Computed values

| Compound | Space group | Functional | Volume [A^3/atom] |
|---|---|---|---|
| In3Ti5 | Cmmm | GGA-PBEsol | 18.0 |